DFT results

r²SCAN+rVV10 with HSE06 band edges predicts that Pnma Sr2Ge(100) on F-43m ZnS(110), fit 2 has a valence band offset (Sr₂Ge relative to ZnS) of 1.81 eV and a conduction band offset (Sr₂Ge relative to ZnS) of -0.810 eV. r²SCAN+rVV10 with HSE06 band edges predicts that BaZrO₃(110) [Pm3̄m]/GaAs(110) [F4̄3m] has a valence band offset (BaZrO₃ relative to GaAs) of -3.31 eV and a conduction band offset (BaZrO₃ relative to GaAs) of 0.0609 eV. r²SCAN+rVV10 with HSE06 band edges gives MoS₂(0001) [R3m]/CdP₂(100) [Pna2₁] a valence band offset (MoS₂ relative to CdP₂) of -0.495 eV and a conduction band offset (MoS₂ relative to CdP₂) of -1.20 eV. r²SCAN+rVV10 with HSE06 band edges predicts that Pmn21 AgCu2PS4(010) on R-3m Sb2Te3(0001) has a valence band offset (AgCu₂PS₄ relative to Sb₂Te₃) of -1.13 eV and a conduction band offset (AgCu₂PS₄ relative to Sb₂Te₃) of 1.15 eV. r²SCAN+rVV10 with HSE06 band edges gives Ba₂OTe(001) [P4/nmm]/SiC(100) [F4̄3m] a valence band offset (Ba₂OTe relative to SiC) of -0.161 eV and a conduction band offset (Ba₂OTe relative to SiC) of 0.0305 eV. r²SCAN+rVV10 with HSE06 band edges gives BiF₃(101) [Pnma]/Ge(111) [Fd3̄m] a valence band offset (BiF₃ relative to Ge) of -5.12 eV. r²SCAN+rVV10 with HSE06 band edges gives I4/mmm Bi2O2Se(112) on Cmcm BaPdS2(010) a valence band offset (Bi₂O₂Se relative to BaPdS₂) of -0.165 eV and a conduction band offset (Bi₂O₂Se relative to BaPdS₂) of -0.419 eV. r²SCAN+rVV10 with HSE06 band edges predicts that La₄O₄Se₃(110) [Amm2]/Si(110) [Fd3̄m] has a valence band offset (La₄O₄Se₃ relative to Si) of -1.18 eV and a conduction band offset (La₄O₄Se₃ relative to Si) of -0.0717 eV.